According to DFT-PBEsol, trigonal MoV5 (space group P-3m1, #164) (-1.2% biaxial strain in the (0001) plane) (remark: without LO-TO splitting) has a top optical phonon of 293 cm⁻¹.